Computed values

1. FrPd$_{2}$S$_{3}$ (No. 166): r2SCAN+rVV10 first-neighbor distance r(Pd–S) 2.34 Å, first-neighbor distance r(Fr–Pd) 3.60 Å
2. CaLaPd$_{2}$Al$_{4}$ (No. 38): r2SCAN first-neighbor distance r(Pd–Al) 2.55 Å, first-neighbor distance r(Ca–Pd) 2.97 Å, first-neighbor distance r(La–Pd) 2.99 Å
3. Rb2RuCl2F4 (C2/m): r2SCAN+rVV10 first-neighbor distance r(Ru–F) 1.89 Å, first-neighbor distance r(Ru–Cl) 2.33 Å, first-neighbor distance r(Rb–F) 2.90 Å
4. HfIn$_{2}$ (No. 65): r2SCAN In–In nearest-neighbor distance 2.95 Å, first-neighbor distance r(Hf–In) 3.03 Å
5. CoNi$_{2}$Pd$_{3}$ (No. 59): r2SCAN first-neighbor distance r(Ni–Pd) 2.57 Å, first-neighbor distance r(Co–Pd) 2.58 Å
6. Mn$_{2}$PdAu$_{5}$ (No. 55): r2SCAN first-neighbor distance r(Mn–Au) 2.80 Å, first-neighbor distance r(Mn–Pd) 2.83 Å, first-neighbor distance r(Pd–Au) 2.84 Å, Au–Au nearest-neighbor distance 2.86 Å
7. NaTlBr$_{3}$ (No. 15): r2SCAN+rVV10 first-neighbor distance r(Tl–Br) 2.72 Å, first-neighbor distance r(Na–Br) 2.96 Å
8. Sc4Ir5Al (P4/mmm): r2SCAN first-neighbor distance r(Ir–Al) 2.66 Å, first-neighbor distance r(Sc–Ir) 2.76 Å
9. RaPuO$_{4}$(OH)·H$_{2}$O (No. 2): r2SCAN first-neighbor distance r(O–H) 0.97 Å, first-neighbor distance r(Pu–O) 1.86 Å, first-neighbor distance r(Ra–O) 2.73 Å
10. Zr2TiInO (P4/mmm): r2SCAN first-neighbor distance r(Ti–O) 2.00 Å, first-neighbor distance r(Zr–O) 2.31 Å, first-neighbor distance r(Zr–In) 3.06 Å
11. Pd$_{2}$CuAu (No. 123): r2SCAN first-neighbor distance r(Pd–Cu) 2.59 Å, Au–Au nearest-neighbor distance 2.83 Å
12. K$_{2}$Zn$_{3}$AlF$_{12}$ (No. 166): r2SCAN first-neighbor distance r(Al–F) 1.80 Å, first-neighbor distance r(Zn–F) 1.95 Å, first-neighbor distance r(K–F) 2.87 Å